Calculated properties

Task: estimate the r²SCAN result for a Ga atom (bonded to 4 O; 3.56 Å from the defect) at interstitial H (charge +1; as a hydroxyl; nearest metals Ga at 2.4 Å, Ga at 2.6 Å, In at 2.6 Å, Zn at 2.8 Å and In at 3.3 Å) in In-Ga-Zn oxide (amorphous, 1:4:1 metal atomic ratio) (remark: such values missed their lab check; a learned potential made the glass; includes a lasting rearrangement of the glass).
Answer: gallium-71 quadrupolar coupling C_Q 14.6 MHz and ηQ 0.39

Q: What does LAK on r2SCAN geometries give for a Ga atom (bonded to 4 O and 1 H; to 4 O without the defect; 1.76 Å from the defect) at an O vacancy holding one H (charge +1; as H on metal; the missing O was bonded to 3 Ga; nearest metals Ga at 1.8 Å, Ga at 1.9 Å, Ga at 2.2 Å, Ga at 3.6 Å and Ga at 3.8 Å) in amorphous In-Ga oxide (In:Ga = 1:5) (remark: such values missed their lab check; a learned potential made the glass)?
A: The gallium-71 quadrupolar coupling C_Q is -19.6 MHz.

Task: estimate the HSE06 on r2SCAN geometries result for a Ga atom (bonded to 4 O; 3.29 Å from the defect) at an O vacancy holding two H (charge +2; as one H on metal and a hydroxyl; the missing O was bonded to 2 Ga and 1 Zn; nearest metals Zn at 1.7 Å, Ga at 1.8 Å, Ga at 3.1 Å, Ga at 3.3 Å and Ga at 3.3 Å) in amorphous GaZnO_x (Ga/Zn = 2/1) (remark: such values missed their lab check; a learned potential made the glass; includes a lasting rearrangement of the glass).
Answer: gallium-71 quadrupolar coupling C_Q 20.3 MHz

Q: What does LAK on r2SCAN geometries give for a Ga atom (bonded to 4 O; 3.70 Å from the defect) at interstitial H (charge -1; as H on metal; nearest metals Zn at 1.7 Å, In at 1.8 Å, In at 2.6 Å, In at 3.3 Å and Ga at 3.7 Å) in In-Ga-Zn oxide (amorphous, 3:2:1 metal atomic ratio) (remark: such values missed their lab check; a learned potential made the glass; usually not the lowest form at this charge)?
A: The gallium-71 quadrupolar coupling C_Q is 21.8 MHz.

Task: estimate the LAK on r2SCAN geometries result for a Ga atom (bonded to 4 O; 3.86 Å from the defect) at an O vacancy holding two H (charge +2; as one H on metal and a hydroxyl; the missing O was bonded to 2 In and 2 Zn; nearest metals Zn at 1.9 Å, In at 2.2 Å, In at 2.5 Å, Zn at 2.6 Å and Ga at 3.3 Å) in amorphous In-Ga-Zn oxide (In:Ga:Zn = 1:1:2) (remark: such values missed their lab check; a learned potential made the glass).
Answer: gallium-71 quadrupolar coupling C_Q -6.4 MHz

Task: estimate the r²SCAN result for a Ga atom (bonded to 4 O; 3.50 Å from the defect) at interstitial H (charge -1; as a hydroxyl; nearest metals In at 2.3 Å, Ga at 2.5 Å, Ga at 2.6 Å, Ga at 2.7 Å and Zn at 3.0 Å) in In-Ga-Zn oxide (amorphous, 2:3:1 metal atomic ratio) (remark: such values missed their lab check; a learned potential made the glass; metals trap two of the electrons, and in HSE06 such forms are almost never as stable as charge +1; includes a lasting rearrangement of the glass; the sign means little, as η is near 1).
Answer: gallium-71 quadrupolar coupling C_Q -19.4 MHz and ηQ 0.98

Q: What does r²SCAN give for a Ga atom (bonded to 5 O; to 6 O without the defect; 2.33 Å from the defect) at an O vacancy with one H 2.1 Å away (charge -1; as H on metal; the missing O was bonded to 2 In, 1 Ga and 1 Zn; the metals nearest to the vacant site are In at 1.3 Å, In at 2.1 Å, Ga at 2.3 Å, Zn at 2.7 Å and Ga at 3.4 Å) in non-crystalline InGaZnO4 formed by cooling at 3 kelvin per picosecond (remark: such values missed their lab check; a learned potential made the glass; metals trap two of the electrons, and in HSE06 such forms are almost never as stable as charge +1)?
A: The gallium-71 quadrupolar coupling C_Q is -11.1 MHz and the ηQ is 0.79.

Task: estimate the HSE06 on r2SCAN geometries result for a Ga atom (bonded to 4 O; to 5 O without the defect; 3.43 Å from the defect) at an O vacancy holding one H (charge -1; as H on metal; the missing O was bonded to 1 Ga and 2 Zn; nearest metals Zn at 1.3 Å, Zn at 2.0 Å, Ga at 2.7 Å, Ga at 3.2 Å and Ga at 3.4 Å) in amorphous GaZnO_x (Ga/Zn = 1/2) (remark: such values missed their lab check; a learned potential made the glass; metals trap two of the electrons, and in HSE06 such forms are almost never as stable as charge +1; the sign means little, as η is near 1).
Answer: gallium-71 quadrupolar coupling C_Q 29.9 MHz

Q: What does HSE06 on r2SCAN geometries give for a Ga atom (bonded to 5 O; 3.34 Å from the defect) at an O vacancy with one H 2.1 Å away (charge -1; as H on metal; the missing O was bonded to 1 In and 2 Ga; the metals nearest to the vacant site are Ga at 1.4 Å, In at 1.7 Å, Ga at 2.5 Å, Ga at 3.4 Å and Ga at 3.4 Å) in amorphous InGaO_x (In/Ga = 1/1) (remark: such values missed their lab check; a learned potential made the glass; the structure isn't a minimum in HSE06; metals trap two of the electrons, and in HSE06 such forms are almost never as stable as charge +1)?
A: The gallium-71 quadrupolar coupling C_Q is -8.0 MHz.

Task: estimate the r²SCAN result for a Ga atom (bonded to 4 O; 3.32 Å from the defect) at an O vacancy with one H 3.7 Å away (charge -1; as H on metal; the missing O was bonded to 1 In, 1 Ga and 1 Zn; the metals nearest to the vacant site are In at 2.2 Å, In at 2.6 Å, Ga at 3.3 Å, Zn at 3.6 Å and Ga at 3.8 Å) in In-Ga-Zn oxide (amorphous, 2:1:1 metal atomic ratio) (remark: such values missed their lab check; a learned potential made the glass; it may ionize in a larger cell; metals trap two of the electrons, and in HSE06 such forms are almost never as stable as charge +1; includes a lasting rearrangement of the glass).
Answer: gallium-71 quadrupolar coupling C_Q -19.5 MHz and ηQ 0.34

Task: estimate the LAK on r2SCAN geometries result for a Ga atom (bonded to 4 O; 2.85 Å from the defect) at an O vacancy (charge +2; the missing O was bonded to 1 In, 1 Ga and 1 Zn; nearest metals Zn at 2.5 Å, In at 2.8 Å, Ga at 2.9 Å, Ga at 3.2 Å and Zn at 3.3 Å) in amorphous In-Ga-Zn oxide (In:Ga:Zn = 1:2:1) (remark: such values missed their lab check; a learned potential made the glass).
Answer: gallium-71 quadrupolar coupling C_Q 22.1 MHz

Task: estimate the LAK on r2SCAN geometries result for a Ga atom (bonded to 4 O at 1.82 to 1.90 Å) in amorphous GaZnO_x (Ga/Zn = 1/5) (pristine, quenched model 5) (remark: such values missed their lab check; a learned potential made the glass).
Answer: gallium-71 quadrupolar coupling C_Q 12.1 MHz